{"formula": "4H-carborundum", "case": "defect pair of substitutional vanadium on the Si site and a C interstitial, 4H polytype, charge 0, spin 1/2, on the quasi-cubic site of Si, about Cs symmetry, nucleus: C with 3 Si at 1.85 to 1.86 Å and 1 V at 1.97 Å, 1.97 Å from the atom with the most spin, mean of 2 alike", "xc": "r2SCAN on HSE06 geometries", "remark": "in a test radical the isotropic part was over 25% off the all-electron value", "isotropic HFCC for ¹³C [MHz]": -7.35, "dipolar part of the ¹³C hyperfine interaction, (A∥ − A_iso)/2 [MHz]": 2.18}